Simulation summary

With WC, we obtain for ordered Sc0.25Ga0.25Al0.5N (Pm) ([010] axis strained uniaxially by +1.5%) a theoretical minimum direct band gap of 3.074 eV.
Calculations on PbSnSSe (Amm2) with HSE06@PBE yield a theoretical minimum direct band gap of 1.126 eV.
With HSE06@PBE, we obtain for ordered ZnS0.5Se0.5 (Cm) (applied [001]–[010] shear of +1.8%) a theoretical minimum direct band gap of 2.761 eV.
Calculations on ordered AlSe0.75S0.25 (P3m1) (+3% (0001) biaxial strain) with HSE06@PBE yield a theoretical minimum direct band gap of 2.322 eV.
Calculations on smithsonite (ZnCO3) (R-3c) (under biaxial strain of +1.5% in the (0001) plane, other dimensions fixed) with GLLB-SC yield a theoretical minimum direct band gap of 6.982 eV.
Calculations on beta-GaS (P63/mmc) ([1-100] axis strained uniaxially by -0.75%) with LDA (VWN) yield a theoretical minimum direct band gap of 1.483 eV. Experimentally, unstrained GaS (hexagonal, P63/mmc) has a smallest direct gap of 3.05 eV.
Calculations on zincblende ZnS (F-43m) with HSE06@PBE yield a theoretical minimum direct band gap of 3.390 eV. Experimentally, it has a band gap of 3.84 eV (β, zincblende).
With DFT (PBEsol), we obtain for Zn2HfSnO6 (zinc hafnium tin oxide) (P21/c) a theoretical minimum direct band gap of 2.432 eV.
With HSE06@PBE, we obtain for ordered MoSe0.75Te1.25 (Pm) (-3% (001) biaxial strain) a theoretical minimum direct band gap of 1.188 eV.
Calculations on In2GeHfO7 (Cm) with DFT (PBE) yield a theoretical minimum direct band gap of 2.543 eV.
Calculations on 1T-SnS2 (applied [1-100]–[0001] shear of +1.8%) with PBE+D3(BJ) yield a theoretical minimum direct band gap of 1.718 eV. Experimentally, unstrained SnS2 (CdI2 type, P-3m1) has a smallest direct gap of 2.88 eV (single crystal, forbidden direct transitions, optical absorption).
With GW (G0W0 from PBE), we obtain for 2H-AgGaO2 (P63/mmc) (-3.6% (0001) biaxial strain) a theoretical minimum direct band gap of 2.700 eV. Experimentally, unstrained AgGaO2 (β, cristobalite structure, Pna21) has a band gap of 2.18 eV.
With DFT (LDA), we obtain for Cs2Te (cesium telluride) (Fdd2) a theoretical minimum direct band gap of 2.107 eV. Experiment gives Cs2Te (Pnma) a band gap of 3.3 eV.
Calculations on ordered CaTe0.5Se0.5 (P4mm) (P4mm configuration, 33% heteroatomic pairs) with LDA (VWN) yield a theoretical minimum direct band gap of 1.327 eV.
With r2SCAN0, we obtain for Li3ScAs2Mo2O14 (P-1) (constrained to the Li3AlAs2Mo2O14 lattice) a theoretical minimum direct band gap of 5.557 eV.
With PBEsol+SOC, we obtain for ordered Sn0.5Ge0.5Se (R-3m) (under biaxial strain of +1% in the (0001) plane, other dimensions fixed) (remark: doubtful: the gap is so narrow that the bands may be crossed or inverted) a theoretical minimum direct band gap of 0.144 eV.
With HSE06@PBE, we obtain for alpha-GaN (at p = 12 GPa) a theoretical minimum direct band gap of 3.672 eV. Experiment gives GaN (P63mc) at ambient pressure a band gap of 3.39 eV (300 K).
With GFN1-xTB (tight binding), we obtain for ordered WS0.5Se1.5 (P-3m1) a theoretical minimum direct band gap of 1.964 eV.
Calculations on H2CdGeO4 (Pm) (-0.5% (001) biaxial strain) with HSE06@PBE yield a theoretical minimum direct band gap of 3.168 eV.
Calculations on 3R-WS2 (R3m) (+1.6% uniaxial strain along [11-20], other dimensions held) with PBE+D3(BJ) yield a theoretical minimum direct band gap of 1.812 eV. Experimentally, unstrained WS2 (3R, R3m) has a smallest direct gap of 2.06 eV (77 K, A exciton transition energy, exciton binding not added).
With HSE06@PBE, we obtain for CdHgZnS3 (Imm2) a theoretical minimum direct band gap of 1.734 eV.
With DFT (PBE), we obtain for a sheet of InGaSSe (+4.8% uniaxial strain in its plane, at right angles to a shortest lattice vector) a theoretical minimum direct band gap of 1.149 eV.
With HSE06@PBE, we obtain for Ga3PAs2 (P63mc) (+1.6% (10-10) biaxial strain) a theoretical minimum direct band gap of 1.310 eV.
With optB88-vdW, we obtain for ordered Si0.5Sn0.5 (P63mc) a theoretical minimum direct band gap of 0.176 eV.
With HSE06@PBE, we obtain for ordered As2S2Te0.5Se0.5 (Imm2) (+3% axial strain along [100] at fixed cross-section) a theoretical minimum direct band gap of 2.274 eV.
Calculations on WCrSe4 (tungsten chromium selenide) (P-6m2) with DFT (LDA) yield a theoretical minimum direct band gap of 0.440 eV.
Calculations on defect chalcopyrite CdAl2S4 (+2.4% (110) biaxial strain) with PBE0@PBE yield a theoretical minimum direct band gap of 4.443 eV. As measured, unstrained CdAl2S4 (tetragonal, I-4) has a band gap of 4.2 eV (approximate).
With HSE03, we obtain for Y3AlN4 (Pm) a theoretical minimum direct band gap of 2.615 eV.
Calculations on ScTaO4 (scandium tantalum oxide) (P-4m2) (at p = 8 GPa) with GW (G0W0 from PBE) yield a theoretical minimum direct band gap of 4.337 eV.
With PBE+U, we obtain for Pb3ZrSn2O9 (Cmmm) a theoretical minimum direct band gap of 2.660 eV.
With revTPSS, we obtain for InAlP2 (P-4m2) a theoretical minimum direct band gap of 1.843 eV. Measurements on Al0.5In0.5P (alloy, F-43m) find a smallest direct gap of 2.61 eV (film, 6e+17 carriers per cm³, p-type cladding layer in laser structure, photoreflectance).
Calculations on α-Ge3N4 (-2.4% (0001) biaxial strain) with HSE06@PBE yield a theoretical minimum direct band gap of 4.213 eV.